Simulation summary

- SrTeH2F4 [#2]: DD-r2SCANH computed band gap 3.95 eV
- Nb4InC2P (11-20) surface [#187], 8.0 Å film: DFT-HSE06 computed band gap 0.00 eV
- ordered MgIn0.8Al0.2 [#123]: MS-PBEl computed band gap 0.00 eV
- CsAsH2 [Cm], (010) surface, 8.9 Å film: DFT-HSE06 computed band gap 2.40 eV
- ordered TiIn0.8Ga0.2 (110) surface [#123], 4.1 Å film: DFT-HSE06 computed band gap 0.00 eV
- MnGeTe3 [#148], ultrathin sheet, 1 layer: HSE12 computed band gap 0.00 eV
- SrCoNiP2 [I-4m2], (100) surface, 3.8 Å film: DFT-PBEsol computed band gap 0.00 eV
- La3RuSn, slab model of the (010) surface, about 7 Å thick (on the ordered crystal's own axes): DFT-r2SCAN computed band gap 0.00 eV
- Ru4NiSi5 (100) surface [#12], 5.9 Å film: HISS computed band gap 0.00 eV
- SnGe6Se5Te2 [Imm2]: GW (G₀W₀@r2SCAN) (remark: doubtful) computed band gap 0.15 eV
- Hf6ZnSn2 (10-10) surface [#189], 6.6 Å film: DFT-PBEsol computed band gap 0.00 eV
- MgNiO3 [R-3], (0001) surface, 18.0 Å film: HISS (remark: doubtful: the cell may not be fully relaxed) computed band gap 3.31 eV
- W2FeB2 [#127]: PBEsol+SOC computed band gap 0.00 eV
- CdCo2F6 (10-11) surface [#162], 13.2 Å film: DFT-PBEsol computed band gap 0.21 eV
- RaN2 (010) surface [#15], 6.7 Å film: rMS-RPBEl computed band gap 0.00 eV
- ordered Mg0.2Cd0.8Te (11-20) surface [#160], 9.2 Å film: SG4 computed band gap 1.62 eV